Computed values

According to DFT (r2SCAN), Zn impurity in TaSi2 (space group P6_222, No. 180) (rich limits from the elemental reference phases or the onset of spontaneous vacancy formation, neglecting secondary compound phases) (remark: this method missed its lab check) has an equilibrium activation energy of diffusion by Si vacancies, from its most stable site (Ta-rich) of 2.18 eV and an equilibrium activation energy of diffusion by Si vacancies, from its most stable site (Si-rich) of 2.87 eV.